Simulation summary

## Pt$_2$Cu$_5$Ni (I4/mmm), -1% (100) biaxial strain
r2SCAN meta-GGA results
E$_{strained}$ − E$_{unstrained}$: 2.382 meV/atom
average in-plane normal stress (+ tensile, − compressive): -3.100 GPa

## Sr$_3$Ca$_3$GeO$_8$ (C2/m), +3% (001) biaxial strain
r²SCAN+D3(BJ) results
E$_{strained}$ − E$_{unstrained}$: 18.66 meV/atom
average in-plane normal stress (+ tensile, − compressive): 6.108 GPa

## Cd3Se2Te (P3m1), -1.5% biaxial strain in the (0001) plane
WC results
E$_{strained}$ − E$_{unstrained}$: 3.136 meV/atom
average in-plane normal stress (+ tensile, − compressive): -1.168 GPa

## TiSi3C4 (Amm2), +2.25% uniaxial strain along [010], other dimensions held
DFT (PBEsol) results
E$_{strained}$ − E$_{unstrained}$: 6.153 meV/atom
stress along the uniaxial loading direction (positive for tension): 8.146 GPa

## Si$_4$GeSn$_3$ (P2), +1.2% uniaxial strain parallel to [001]
GFN1-xTB (tight binding) results
E$_{strained}$ − E$_{unstrained}$: 0.648 meV/atom
stress along the uniaxial loading direction (positive for tension): 0.731 GPa

## SnGeSe$_4$ (C2/m), +0.75% (100) biaxial strain
DFT-LDA results
E$_{strained}$ − E$_{unstrained}$: 0.900 meV/atom
average in-plane normal stress (+ tensile, − compressive): 0.813 GPa

## hexagonal gadolinium oxide (P$\bar{3}$m1), sheared by +3.38% between the [1$\bar{1}$00] and [0001] axes
MACE-MPA-0 (machine-learned potential) results
E$_{strained}$ − E$_{unstrained}$: 3.283 meV/atom
shear stress τ: 2.162 GPa

## rock-salt InAs (Fm-3m), -1.5% uniaxial strain along [110]
GFN1-xTB (tight binding) results
E$_{strained}$ − E$_{unstrained}$: -0.387 meV/atom
stress along the uniaxial loading direction (positive for tension): 0.251 GPa

## MnTiF6 (Fm-3m), -1% uniaxial strain along [111]
MACE-MPA-0 (machine-learned potential) results
E$_{strained}$ − E$_{unstrained}$: 0.191 meV/atom
stress along the uniaxial loading direction (positive for tension): -0.376 GPa

## c-boron nitride, +1% (111) biaxial strain
BLYP+D3(BJ) results
E$_{strained}$ − E$_{unstrained}$: 3.902 meV/atom
average in-plane normal stress (+ tensile, − compressive): 10.10 GPa

## InGa$_3$As$_4$ (Pmm2), -0.5% (010) biaxial strain
r2SCAN meta-GGA results
E$_{strained}$ − E$_{unstrained}$: 0.549 meV/atom
average in-plane normal stress (+ tensile, − compressive): -0.736 GPa

## RbNa$_2$SbO$_4$ (I$\bar{4}$2m), biaxially strained by +3% in the (001) plane, cell otherwise fixed
DFT (PBEsol) results
E$_{strained}$ − E$_{unstrained}$: 9.297 meV/atom
average in-plane normal stress (+ tensile, − compressive): 2.891 GPa

## SnZnS2 (R3m), +1.5% biaxial strain in the (0001) plane, other dimensions held
DFT-LDA results
E$_{strained}$ − E$_{unstrained}$: 3.558 meV/atom
average in-plane normal stress (+ tensile, − compressive): 1.855 GPa

## B2 VRu (Pm$\bar{3}$m), +4.5% [111] uniaxial strain, lateral dimensions fixed
PET-OMAD-S (machine-learned potential) results
E$_{strained}$ − E$_{unstrained}$: 28.25 meV/atom
stress along the uniaxial loading direction (positive for tension): 14.56 GPa

## NbFe$_2$In (Fm$\bar{3}$m), -1% (110) biaxial strain
MACE-MPA-0 (machine-learned potential) results
E$_{strained}$ − E$_{unstrained}$: 2.957 meV/atom
average in-plane normal stress (+ tensile, − compressive): -3.258 GPa

## Cd$_3$Hg$_3$Se$_5$Te (P3m1), biaxially strained by -1.5% in the (10$\bar{1}$0) plane, cell otherwise fixed
DFT (PBEsol) results
E$_{strained}$ − E$_{unstrained}$: 4.637 meV/atom
average in-plane normal stress (+ tensile, − compressive): -1.750 GPa